Crystal  Symmetry  System  Method  Sodium binding energy (weakest-bound atom) [eV]  Extraction voltage of the most weakly bound Na atom [V]  Effective volume of the most weakly bound Na atom [Å³]  ΔM$_{tot}$ of the cell on removal of one Na atom [μ_B]  Onset potential for sodium extraction [V]
Na3ZnB5O10  P2_1/c, no. 14  -  r²SCAN  4.98  4.98  -5.2  1  4.98
NaB$_{2}$AsO$_{6}$  No. 148  element: Na  r²SCAN  6.16  6.16  1.4  1  6.16